r2SCAN on HSE06 geometries run on rutile SnO2 (P42/mnm), Ga on Sn's site next to Ta on Sn's site, charge +1, spin 1/2, about Cs symmetry, nucleus: Sn with 6 O at 2.05 to 2.09 Å, 4.73 Å from the atom with the most spin, mean of 2 alike (remark: the isotropic part lacks core polarization) finished: a_iso(¹¹⁹Sn) = 37.7 MHz, anisotropic part (A∥ − a)/2 of the ¹¹⁹Sn hyperfine interaction = -0.62 MHz